Simulation summary

Pca2₁ ZrO2 with 6.25% Ca on cation sites, compensated by vacancies on 3.12% of O sites, (111) film, in-plane biaxial strain 0%, a single quasi-random Zr30Ca2O62 configuration
functional: r2SCAN+rVV10
remark: the polar phase is strongly distorted
average Z*_Born(Ca): 2.52 e
average Z*_Born(Zr): 5.35 e
average Z*_Born(O): -2.67 e

CH3CH(CH3)NH2 adsorbed on the Al/Cu-terminated (001) surface of η2-CuAl, indexed with b < c < a
functional: optB88-vdW//rev-vdW-DF2
remark: the same calculation in rev-vdW-DF2 missed its lab check
ΔE_ads (negative for stable adsorption): -1.49 eV
E_form (ref. CH4(g), NH3(g), H2(g)): 0.59 eV

bare monoclinic HfO2(-111), ordered monolayer of the phosphonic acid C6H2F5O3P (R-PO(OH)2 → RPO3H* + H*, R = pentafluorophenyl, H* on a surface anion), 3.44 molecules per nm², 3 per cell
functional: rev-vdW-DF2
remark: this kind of calculation missed its lab check; such tilts were far too large
avg. tail tilt vs. surface normal: 24.3 deg

the aqueous cleavage of the Ge-Si bond of Ge(SiH3)3-SiH3 (a cluster model of SiGe) by water (helped by H3PO4), 3 further explicit waters, etchant at 1 mol/L, direct path with no adduct
functional: B3LYP-D4/C-PCM
remark: this method missed its lab check; ωB97M-V's barriers for Ge and SiGe are far above those from measured etch rates
Gibbs free energy rise ΔG (25 °C, between the two barrier-defining points of ωB97M-V): 196.5 kJ mol⁻¹

Co at the Cu(111)/Al-terminated wurtzite AlN(0001) coincidence interface, 0.72 nm² of interface per solute atom, surface cell ratio 13:9, relative rotation 13.9°, residual AlN strain -2.2% / -2.2%
functional: DFT (r2SCAN)
remark: this method missed its lab check; an idealized interface, with no sites tried inside the AlN; the host has moments that may be an artifact; the conductor would break within itself first
Rice-Wang ΔW_sep per solute, solute retained on the cleaved Cu surface (< 0 embrittling): 0.03 eV
W_sep(segregated) − W_sep(clean), solute on the Cu free surface: 0.01 J m⁻²

vitreous ZnSnO3, one Ne atom, at one cell's bottleneck, in a ring of 4 Sn, 1 Zn and 5 O atoms, centred 1.63 Å from the nearest atom of the undisturbed glass, closest contact Ne to O 2.20 Å
functional: PBE0-D3(BJ) on r2SCAN+rVV10 geometries
remark: not checked against measurements; a learned potential made the glass; the energy may include a settling of the glass; a lower site may be missing
diffusion barrier (highest point on the lowest-barrier path through the glass, relative to the lowest-energy site): 1.70 eV

rhombohedral LaAlO3 [R-3c], Ca on La's site, in its lowest form at each charge
functional: DD-r2SCAN
remark: rough, as the host's stress is far from linear; not checked against measurements
pressure dependence of the (+1/0) level above E_V, d(E_T − E_V)/dP: -4 meV/GPa
shift per unit pressure of the (+1/0) trap depth measured from the conduction band edge, E_C − E_T: -4 meV/GPa

SiIN(C(CH3)(NCH(CH3)2))(CH(CH3)2) adsorbed on Ni/Si-terminated NiSi(010) (axes b < a < c)
functional: rev-vdW-DF2
q_ads (Bader): -0.59 e
adsorption-induced work function change at a coverage of one adsorbate per 1.73 nm²: -1.19 eV
ω_max of the adsorbate (harmonic): 3030 1/cm

4H-carborundum [P63mc], C–Si complex (C_{Si}–Si_{C}), 4H polytype, charge +1, spin 1/2, on the hexagonal site of C and the quasi-cubic site of Si, about Cs symmetry, nucleus: C with 3 C at 1.64 to 1.65 Å and 1 Si at 1.84 Å, part of the defect, 1.84 Å from the atom with the most spin
functional: DD-PBE0 on HSE06 geometries
¹³C Fermi contact term a: -4.82 MHz
axial component b of the carbon-13 hyperfine tensor (A∥ = a + 2b): 0.77 MHz
spin density integrated over the atom's Voronoi cell: 0.001 electrons

orthorhombic InNi2Lu2 [Cmmm], axes labelled so that a is shorter than b
functional: TASK
remark: not checked against measurements
G/A (ballistic) across (001): 0.550 ×10¹⁵ S/m²
G/A (ballistic) across (100): 0.642 ×10¹⁵ S/m²
G/A (ballistic) across (010): 0.309 ×10¹⁵ S/m²
G/A (ballistic) across (110): 0.633 ×10¹⁵ S/m²
G/A (ballistic) across (101): 0.691 ×10¹⁵ S/m²
G/A (ballistic) across (011): 0.554 ×10¹⁵ S/m²

tetragonal hafnium orthosilicate [I41/amd], P–vacancy complex (P_{Si}–v_{O}), charge -3, C1 symmetry, atom: the defect's P, with 1 O and 1 Hf as neighbours
functional: DFT (r2SCAN)
highest single-atom vibrational wavenumber with all other atoms frozen: 531 1/cm
Einstein wavenumber along the intermediate principal axis (all other atoms fixed): 355 1/cm
Einstein-oscillator wavenumber ν̃_E for one atom vibrating along its axis of smallest force constant in an otherwise rigid lattice: 223 1/cm

otherwise hydrogen-terminated Si(001) 2x1 surface with rebonded SB-type steps, reaction SiH2Br2(g) → SiH2Br* + Br* (dissociative adsorption) at two neighbouring rebonded atoms at a step's foot (bare Si and bare Si), lateral cell area of 4.73 nm²
functional: rev-vdW-DF2//r2SCAN+rVV10
remark: r2SCAN+rVV10 missed its lab check on barriers; a lower path may exist
activation energy from the adsorbed state: 0.03 eV
TS energy vs. separated reactants: -0.59 eV
reverse activation energy: 2.13 eV
overall activation energy, largest rise from any state to a later one: 0.03 eV

hexagonal niobium diboride [P6/mmm], vacancy-mediated Si diffusion, substituting for Nb, as a complex with a vacant Nb site
functional: optB86b-vdW on r2SCAN geometries
remark: the same calculation in r2SCAN missed its lab check; a structure wasn't relaxed in its final electronic state; an upper bound
diffusion activation energy at constant vacancy concentration: 3.60 eV

added Mo atom in borophosphosilicate glass, 3 B + 2 P per 14 Si, charge state +1, averaged over cells
functional: DFT (r2SCAN)
remark: the glass is a bond-switching model
Bader charge of Mo in the initial-state minimum before the hop: 1.52 e
total spin moment at the initial state (IS) of the hop: 3 μB
nearest-neighbor distance of Mo in the initial state of migration: 1.90 Å
network deformation energy of the glass in the initial configuration of the diffusion hop: 5.61 eV

antipolar orthorhombic (Pbca) HfO2 co-doped with 6.25 cat.% Y and 6.25 cat.% P, zero external stress, random alloy modelled by one Hf28Y2P2O64 SQS
functional: HSE06 on r2SCAN+rVV10 geometries
remark: not checked against measurements
highest occupied energy level vs. that of the polar Pca2_1 polymorph, aligned on the anions: 0.25 eV
conduction-band offset relative to the polar Pca21 phase (anion-aligned): -0.11 eV

amorphous In-Ga-Zn oxide (In:Ga:Zn = 4:1:1), In atom (neighbours O at 2.09, 2.13, 2.14 and 2.19 Å; H at 1.95 Å; nearest metal In at 3.15 Å; 1.95 Å from the defect) at an O vacancy holding two H (charge +2; as one H on metal and a hydroxyl; the missing O was bonded to 3 In and 1 Zn; nearest metals In at 2.1 Å, In at 2.3 Å, Zn at 2.3 Å, In at 2.6 Å and Ga at 3.3 Å)
functional: DFT (r2SCAN)
remark: such values missed their lab check, which had only other elements; a learned potential made the glass
¹¹⁵In NMR quadrupolar coupling parameter C_Q: 285 MHz
electric field gradient asymmetry parameter: 0.42